aqueous conversion of [Cu(HO2)(H2O)4]⁺ (square pyramidal, doublet, ligand bound by 1 O, protonated at O) to [Cu(HO2)(H2O)3]⁺ (square planar, doublet, ligand bound by 1 O, protonated at O), balanced by liquid water; ligand, in any protonation state: peroxide by r²SCAN-D4/SMD//B3LYP-D4 with no outer waters (remark: not checked against measurements) → standard ΔG at 25 °C 7.7 kJ/mol
hydroxylated α-Al2O3(0001), with 15.3 bridging OH per nm², reaction O-H* + SiMe3(NMe2) → O-SiMe3* + HNMe2 (first ligand exchange), 1.37 nm² cell by rev-vdW-DF2//r²SCAN+rVV10 (remark: r2SCAN+rVV10 missed its lab check on barriers; a higher saddle may lie on the way; a lower path may exist; no saddle was found; the by-product is still bonded) → activation energy from the adsorbed state 2.01 eV
c-Ge (Fd-3m) at a substitutional Si doping level of 8.1×10²⁰ cm⁻³ (atomic fraction 1.85%), non-SOC calculation, ordered array of neutral impurities, host at its undoped r2SCAN lattice constants, conduction band edge defined at L by LAK on r²SCAN geometries (remark: not checked against measurements) → doping-induced valence band edge shift (aligned at the host cores) -0.013 eV, spectral weight retained by the valence band edge 100 %, Si character at the top of the valence band 1.1 %, doping-induced conduction band edge shift (aligned at the host cores) 0.004 eV, spectral weight retained by the conduction band edge 100 %, Si character at the bottom of the conduction band 1.5 %
the reaction Al(CH3)2Cl* + CuCl* → Al(CH3)2Cl2* + Cu* on Al-terminated θ-CuAl2(001) by rev-vdW-DF2 (remark: this method puts whole depositions too far uphill; the surface itself rearranges) → ΔE<sub>r</sub> (each adsorbed species calculated separately) 0.00 eV
lutetium-doped wurtzite AlN (16.7% of cation sites), (0001) thin film, in-plane biaxial strain +1%, one Al<sub>40</sub>Lu<sub>8</sub>N<sub>48</sub> quasirandom supercell, homogeneous ferroelectric switching along the path through the planar h-BN-like configuration by PBEsol (remark: the same calculation in r2SCAN+rVV10 missed its lab check; real films switch at far lower fields) → intrinsic coercive field from the maximum slope of the switching path, forward 25.4 MV/cm, intrinsic coercive field for backward switching, from the steepest slope of the energy path 25.4 MV/cm
an isolated pair of neutral Os atoms, lowest electronic state found, relative to the separate atoms by scalar-relativistic MP2 (remark: not checked against measurements; lacks spin-orbit coupling, which matters here; far from CCSD(T), as second order isn't enough) → pair interaction energy at an interatomic distance of 1.5 Å 16.51 eV, pair interaction energy at an interatomic distance of 1.6 Å 5.974 eV, pair interaction energy at an interatomic distance of 1.8 Å -4.091 eV, pair interaction energy at an interatomic distance of 2 Å -7.457 eV
a shorted capacitor of wurtzite Al0.67Sc0.33N (0001) between Al(111) electrodes, 8 cation planes thick, ordered alloy with zigzag chains of the rarer cation, fcc Al strained to fit the film, abrupt single-domain model, with 1/3 N removed for each outermost cation at its top interface, polarized away from the top interface by r²SCAN+rVV10 (remark: not checked against measurements) → out-of-plane electric field in the film (negative when opposite to the polarization) 2.0 MV/cm
bare W(110), reaction [S]* + HfCl4 → Cl* + [S]HfCl3* at a full inhibitor layer of benzenethiol (bound by PhSH → C6H5* + S* + ½ H2; 2.0 per nm²), 1.48 nm² cell by r²SCAN+rVV10 (remark: not checked against measurements) → transition-state energy relative to the separated reactants -1.17 eV, activation barrier from the adsorbed state 0.14 eV, E(adsorbed products) − E(separated reactants) -1.29 eV, reaction energy to the fully separated products, referenced to the separated reactants 3.69 eV
ZrO<sub>2</sub> in the monoclinic P21/c phase with cation-site fractions of 12.5% Y and 6.25% Ti and a compensating O-site vacancy fraction of 3.12%, relaxed lattice parameters and positions (zero stress), one Zr<sub>26</sub>Y<sub>4</sub>Ti<sub>2</sub>O<sub>62</sub> SQS, no configurational averaging by LDA (remark: not checked against measurements) → smallest of the three pseudocubic lattice parameters 5.124 Å, intermediate axis length of the pseudocubic unit cell 5.192 Å, longest pseudocubic lattice constant 5.230 Å
O vacancy with added F near the interface of Al2O3 on As-terminated In0.5Ga0.5As(001), 1.0 Å into the amorphous Al2O3 from interface 1, the upper As-terminated (001) face of In0.5Ga0.5As against Al2O3 by r²SCAN (remark: one site in one model; includes a wider rearrangement of the stack; not checked against measurements) → binding energy (positive if bound) relative to interstitial F 4.9 Å into the amorphous Al2O3 (Fermi level at the VBM of In0.5Ga0.5As) 0.51 eV, binding energy (positive if bound) relative to interstitial F 4.9 Å into the amorphous Al2O3 (Fermi level at mid-gap of In0.5Ga0.5As) 0.32 eV, binding energy (positive if bound) relative to interstitial F 4.9 Å into the amorphous Al2O3 (Fermi level at the CBM of In0.5Ga0.5As) 0.13 eV
gaseous RhH2F⁺, rearranged, cation of: fluorodihydridorhodium by ωB97M-V//ωB97X-D3(BJ) (remark: a ground state's spin is unsure) → multiplicity of the electronic ground state 4
ordered Hf<sub>0.5</sub>Zr<sub>0.5</sub>O<sub>2</sub> (Pc, monoclinic), C<sub>O</sub>–H<sub>i</sub> center, polar orthorhombic phase, Hf and Zr in alternate (001) planes, charge -3, on the O site with 2 Hf at 2.13 to 2.25 Å and 2 Zr at 2.13 to 2.26 Å, atom: C with 2 Zr at 2.09 to 2.12 Å, 2 Hf at 2.10 to 2.15 Å and 3 O at 2.67 to 2.71 Å, part of the defect by r²SCAN → QTAIM atomic charge of C in the ground state -1.79 e
indium gallium oxide (amorphous, 1 In per 1 Ga), O atom (neighbours In at 2.03 Å (which has 6 O), In at 2.07 Å (6 O), In at 2.14 Å (6 O)), no defects, quench #3, broadening = 1 eV, energy calibrated to expt. ZnO peak by r²SCAN with half a core hole (remark: not checked against measurements; a learned potential made the glass) → O K-edge XAS peak cross-section (1st of 2 peaks) 1.19 Mb, O K-edge absorption cross section at the 2nd of 2 peaks 0.93 Mb
gas-phase reaction Mo(OiPr)4 → MoH(OiPr)3 + Me2CO by transition-state theory on PBE0-D3(BJ) (remark: not checked against measurements; a ground state's spin is unsure) → lg(k∞/s⁻¹) at T = 200 °C -0.1, lg(k∞/s⁻¹) at T = 300 °C 2.2, lg(k∞/s⁻¹) at T = 400 °C 3.9
gaseous TaCl4(NHMe), name: tetrachloro(methylamido)tantalum by binary-encounter-Bethe (BEB) theory on Hartree-Fock orbitals with an ωB97M-V threshold (remark: not checked against measurements; Hartree-Fock's electronic state may differ from DFT's) → peak electron-impact TICS 20.4 Å², incident electron energy at maximum ionization cross section 74 eV
3C-SiC (F-43m), interstitial Ti, in the lowest form on its migration path by HSE06 (remark: not checked against measurements) → isotropic elastic dipole in charge state +4 with the Fermi level at the VBM (positive for lattice expansion) 23.6 eV